compound & space group & method & cell volume per atom [Å³/atom] \\
\hline
orthorhombic ordered Ga$_{0.2}$Al$_{0.8}$P & Cmc2$_{1}$, #36 & r2SCAN+rVV10 & 20.4 \\